{"formula": "NaLi5CdCl8", "sg": "#71", "xc": "DFT (PBE)", "remark": "doubtful", "hole effective mass mh* harmonically averaged over directions [m₀]": 1.778}
{"formula": "MgTiSnO5", "sg": "#36", "xc": "DFT (r2SCAN)", "remark": "doubtful", "hole effective mass mh* harmonically averaged over directions [m₀]": 1.764}
{"formula": "Li2TaNbO6", "sg": "R-3", "xc": "r2SCAN+D3(BJ)-ATM", "hole effective mass mh* harmonically averaged over directions [m₀]": 1.697}
{"formula": "YScInN3", "sg": "#107", "xc": "DFT (PBEsol)", "hole effective mass mh* harmonically averaged over directions [m₀]": 0.375, "Voigt–Reuss–Hill shear modulus [GPa]": 110.8, "E_Hill [GPa]": 275.3, "C11 [GPa]": 345.6, "C12 [GPa]": 75.67}
{"formula": "Mg4ZnCd2O7", "sg": "#8", "xc": "DFT (r2SCAN)", "hole effective mass mh* harmonically averaged over directions [m₀]": 1.291, "mixing energy relative to Mg4Zn3O7 and Mg4Cd3O7 in the C2/m structure [meV atom⁻¹]": 19.36}
{"formula": "BN", "sg": "#187", "xc": "rev-vdW-DF2", "remark": "doubtful", "hole effective mass mh* harmonically averaged over directions [m₀]": 0.926}
{"formula": "Al4GeO8", "sg": "C2/m", "xc": "DFT (PBEsol)", "hole effective mass mh* harmonically averaged over directions [m₀]": 5.189}
{"formula": "Ba2WTeO8", "sg": "#82", "xc": "DFT (PBE)", "remark": "doubtful", "hole effective mass mh* harmonically averaged over directions [m₀]": 3.212}